DFT results

GW (G₀W₀@HSE06) run on He (Fm-3m), at 4 GPa finished: theoretical bandgap energy = 27.64 eV
AM05 run on Mg4Sn3S7 (Imm2), at 1.5 GPa finished: theoretical bandgap energy = 0.24 eV
rev-vdW-DF2 run on hexagonal AlBN2 (P-6m2, No. 187) finished: theoretical bandgap energy = 1.83 eV
mBJ run on monoclinic ordered Si0.5Ge2.5N4 (Pm, No. 6), under +3.6% shear between [001] and [010] finished: theoretical bandgap energy = 3.80 eV
DFT-HSE06 run on orthorhombic LaPS (Pnma, No. 62), -1.5% axial strain in the [100] direction finished: theoretical bandgap energy = 0.77 eV
HSE12s+SOC run on TiIr (P4/mmm), -0.8% uniaxial strain along [001] finished: theoretical bandgap energy = 0.00 eV [expt.: unstrained TiIr (phase not stated): band gap = 0 eV (a metal, no gap)]
PBE0 run on monoclinic C6H22N2O6P2 (P21/c, No. 14) finished: theoretical bandgap energy = 9.01 eV
DFT-HSE06 run on Ir2NiSn (P4/mmm) finished: theoretical bandgap energy = 0.00 eV
DFT-HSE06 run on tetragonal copper mercury germanide Cu9Hg2Ge (P4/mmm, No. 123) finished: theoretical bandgap energy = 0.00 eV
DFT-HSE06 run on monoclinic NaO2Br (C2/c, No. 15) finished: theoretical bandgap energy = 3.19 eV
DFT-PBEsol run on tetragonal cesium silver carbide CsAgC2 (P42/mmc, No. 131) finished: theoretical bandgap energy = 2.31 eV
DFT-HSE06 run on monoclinic Sr2Si3O8 (C2/m, No. 12) finished: theoretical bandgap energy = 5.57 eV
HSE06+D3(BJ) run on monoclinic W2MoS4Te2 (Cm, No. 8), -1% axial strain in the [010] direction finished: theoretical bandgap energy = 1.25 eV
DFT (LDA) run on tetragonal calcium indium aluminum selenide CaInAlSe4 (I-4, No. 82), (100) in-plane biaxial strain of -2% finished: theoretical bandgap energy = 2.12 eV
DFT-HSE06 run on β-Bi2O3 finished: theoretical bandgap energy = 2.63 eV [expt.: band gap = 2.58 eV (β, tetragonal)]
HSE06+D3(BJ) run on orthorhombic C2N2Te2Se (Pnma, No. 62), external pressure of 1 GPa finished: theoretical bandgap energy = 1.88 eV
DFT-HSE06 run on monoclinic ordered PbS0.75Te0.25 (C2/m, No. 12) finished: theoretical bandgap energy = 0.99 eV
DFT-r2SCAN run on rhombohedral Al5CuSe6S2 (R3m, No. 160) finished: theoretical bandgap energy = 1.27 eV
DFT-HSE06 run on tetragonal HfSi5N8 (I-4, No. 82) finished: theoretical bandgap energy = 4.75 eV
TASK run on tetragonal RaAgSF (P4/nmm, No. 129), +3% axial strain in the [001] direction finished: theoretical bandgap energy = 2.44 eV
GW (G₀W₀@PBEsol) run on orthorhombic InGaSSe (Pmn21, No. 31), (001) in-plane biaxial strain of -2% finished: theoretical bandgap energy = 2.04 eV
PBE0 run on trigonal indium aluminum tungsten oxide InAlWO6 (P-31c, No. 163), (11-20) in-plane biaxial strain of +2.4% finished: theoretical bandgap energy = 4.69 eV
DFT-HSE06 run on Pb2SnZnS4 (Pm), at 8 GPa finished: theoretical bandgap energy = 0.91 eV
DFT (LDA) run on Rb2GeBr4 (I4/mmm), on the lattice of Cs2GeBr4 finished: theoretical bandgap energy = 1.16 eV